BiIn$_3$S$_6$ (P2$_1$/m) / r2SCAN / mean distance from Bi to its 7 nearest neighbours: 2.917 Å